{"formula": "diamond cubic Si", "sg": "Fd-3m", "case": "Au on Si's site next to In on Si's site, charge -2", "xc": "r²SCAN", "remark": "such values missed their lab check; one k-point can split like atoms by about 0.3 eV; the frozen core may make Si's shifts 10 to 20% too large", "initial-state contribution to the Si 2p XPS binding-energy shift from the pristine crystal, averaged over 3 atoms 4.6 Å from the defect centre [eV]": -0.51, "initial-state contribution to the Si 2p XPS binding-energy shift from the pristine crystal, averaged over 3 atoms 5.1 Å from the defect centre [eV]": -0.36}